Calculated properties

When a Zn atom (bonded to 3 O; to 4 O without the defect; 2.18 Å from the defect) at an O vacancy (charge 0; the missing O was bonded to 2 Ga and 1 Zn; nearest metals Ga at 1.4 Å, Ga at 1.6 Å, Zn at 2.2 Å, Ga at 3.3 Å and In at 3.3 Å) in low-density amorphous InGaZnO$_4$ (5.24 g/cm³) is calculated with LAK on r2SCAN geometries (remark: such values missed their lab check; a learned potential made the glass), the quadrupole coupling C_Q of ⁶⁷Zn is 46.6 MHz.